First-principles data

Within r2SCAN, Ca2PaF11 (space group #72) is found to have a Pa 6d orbital occupancy per atom of 1.3, a VBM-referenced center of mass of the occupied Pa 6d partial DOS of -2.48 eV, a Pa 5f orbital occupancy per atom of 1.2, a VBM-referenced center of mass of the occupied Pa 5f partial DOS of -1.55 eV, a F 2p orbital occupancy per atom of 5.5 and a VBM-referenced center of mass of the occupied F 2p partial DOS of -1.45 eV.